Calculated properties

With r2SCAN, we obtain for V20Si4C7P [Cmm2] a shear modulus of 174 GPa and an elastic modulus (E) of 421 GPa.